Computed values

Crystal, Symmetry, Theory, Remark, Energy of mixing from Sr2OTe and Sr2OSe in the Cmcm structure [meV/atom]
Sr4O2TeSe, Amm2, HSE06, doubtful: the cell and its end members may not have kept one structure, 7.928